DFT results

Crystal & Space group & Case & Method & Result \\
\hline
rhombohedral ScAlO$_3$ (scandium aluminate) & R3c, rhombohedral & (11$\bar{2}$0) facet & DFT-r2SCAN & surface energy σ 1.73 J/m2 \\
triclinic CdOI$_2$ & P$\bar{1}$, triclinic & - & r²SCAN+rVV10 & density 5.68 g/cc; energy relative to competing phases 14 meV per atom; cohesive energy 2.45 eV/atom \\
tetragonal Hf$_4$Mo$_4$N$_3$ & P4/mmm, tetragonal & - & DFT-r2SCAN & net spin moment 0.00 Bohr magnetons per atom \\
trigonal RhGa$_3$P$_2$ & P3m1, trigonal & - & r²SCAN+rVV10 & density 5.54 g/cc; energy relative to competing phases 327 meV per atom; cohesive energy 3.93 eV/atom; density of states at the Fermi energy 0.36 per eV per atom \\
monoclinic La$_2$SnO$_4$ & P2$_1$, monoclinic & - & r²SCAN+rVV10 & average volume per atom 17.4 Å³ per atom \\
triclinic BiSnGeO$_5$ & P1, triclinic & - & r²SCAN+rVV10 & net spin moment 0.00 Bohr magnetons per atom \\
BaGe2NbN5 & P212121 & - & DFT-r2SCAN & formation energy per atom -0.68 eV/atom \\
trigonal Ti$_4$Mn$_4$Al & P3m1, trigonal & - & r²SCAN+DMFT at 600 K with a fixed double counting, paramagnetic & DMFT gap in the paramagnetic phase 0.0 eV; largest single-axis instantaneous local moment from dynamical mean-field theory 2.21 μ_B; DMFT long-time local moment along one axis in the paramagnetic state, maximum over sites 0.93 μ_B \\
BaCuGaP2 & Imma & - & DFT-r2SCAN & net spin moment 0.00 Bohr magnetons per atom \\
AgGaSiO5 & Pmma & - & DFT-r2SCAN & net spin moment 0.00 Bohr magnetons per atom \\
CuAlSn2P4 & I-42m & - & r²SCAN+rVV10 & theoretical band gap E$_g$ 0.65 eV \\
monoclinic Al$_2$SnO$_5$ & C2/c, monoclinic & - & r²SCAN+rVV10 & formation energy per atom -2.78 eV/atom \\
triclinic ScGaSiO$_5$ & P$\bar{1}$, triclinic & - & DFT-r2SCAN & density 4.28 g/cc; energy relative to competing phases 63 meV per atom; cohesive energy 6.17 eV/atom \\
trigonal Nb$_4$Mn$_6$ZnAl & P$\bar{3}$m1, trigonal & double counting: fixed, bands: r2scan, kelvin: 600 & r²SCAN+DMFT at 600 K with a fixed double counting, paramagnetic & DMFT gap in the paramagnetic phase 0.0 eV; DMFT long-time local moment along one axis in the paramagnetic state, maximum over sites 0.94 μ_B; largest single-axis instantaneous local moment from dynamical mean-field theory 2.23 μ_B \\
cubic Ru$_2$P (diruthenium phosphide) & Fm$\bar{3}$m, cubic & (111) facet & DFT-r2SCAN & surface energy σ 1.89 J/m2 \\
tetragonal FeNiIr$_2$(112) & I$\bar{4}$m2, tetragonal & - & DFT-r2SCAN & work function Φ 5.24 eV \\
orthorhombic Nb$_2$CrZnB$_4$ & Pmmm, orthorhombic & - & DFT-r2SCAN & average volume per atom 10.4 Å³ per atom \\
orthorhombic RbN & Pmmm, orthorhombic & - & DFT-r2SCAN & net spin moment 0.00 Bohr magnetons per atom \\
monoclinic Al$_2$B$_5$ & C2/m, monoclinic & - & DFT-r2SCAN & formation energy per atom -0.04 eV/atom \\
triclinic Li$_{27}$Mg$_6$Mn$_5$N$_{22}$ & P1, triclinic & - & r²SCANh & average volume per atom 9.9 Å³ per atom \\
tetragonal MnPd$_4$H & P4/mmm, tetragonal & - & DFT-r2SCAN & shear elastic modulus 57 GPa; modulus of elasticity in tension 153 GPa \\
NaBaHgSb & P4/nmm & - & DFT-r2SCAN & shear elastic modulus 20 GPa; modulus of elasticity in tension 48 GPa \\
monoclinic Fe$_2$O$_3$·5H$_2$O & C2, monoclinic & - & r²SCAN+U+rVV10 & formation energy per atom -1.16 eV/atom \\
trigonal Sr$_7$Bi$_8$Ru$_6$O$_{42}$ & P3, trigonal & - & DFT-r2SCAN & largest site-resolved magnetic moment 1.48 μ_B; μ$_{0M}$ 0.00 T; E(lowest non-FM order) − E(FM) -57 meV per magnetic atom \\